Within r2SCAN, the neutral palladium vacancy in cubic Ir1 Pd1 Ti6 (Pm-3, no. 200) (calculated in a cell of 32 atoms) is found to have an avg. 1NN radial relaxation around the defect (+ outward, − inward) of 0.046 Å and a maximum host-atom displacement of 0.050 Å.
A neutral Fe vacancy in FeCoGa2 (P4/mmm) (32-atom cell) was studied in r2SCAN (remark: doubtful), where its avg. 1NN radial relaxation around the defect (+ outward, − inward) equals -0.118 Å and its maximum host-atom displacement equals 0.175 Å.
A neutral Pd-on-Pt antisite in BaPt4Pd8 (C2/m) (26-atom cell) was studied in r2SCAN, where its avg. 1NN radial relaxation around the defect (+ outward, − inward) equals 0.006 Å and its maximum host-atom displacement equals 0.024 Å.
A neutral Cu-on-Sn antisite (site 1 of 2) in CuGaSn3O8 (Cm) (26-atom cell) was studied in PBEsol, where its avg. 1NN radial relaxation around the defect (+ outward, − inward) equals -0.011 Å and its maximum host-atom displacement equals 0.555 Å.